First-principles data

At the r2SCAN meta-GGA level, InGaZnO4 (R3m) with W on 11.1% of the Ga sites (1.4×10²¹ cm⁻³) (crystal with Ga and Zn in separate layers, periodic array of neutral dopants, at the undoped r2SCAN lattice, site symmetry m, no spin-orbit coupling) (remark: not checked against measurements; another form is close in energy, and other methods may prefer it) shows a mean energy of the minority-spin W d level in the conduction band (above the valence band edge) of 4.50 eV, a bottom of the minority-spin W d level in the conduction band (above the valence band edge) of 4.22 eV, a top of the minority-spin W d level in the conduction band (above the valence band edge) of 4.80 eV, an occupation of the minority-spin W d state in the CB of 0.0 % and a share on W of the minority-spin W d level in the conduction band of 63 %.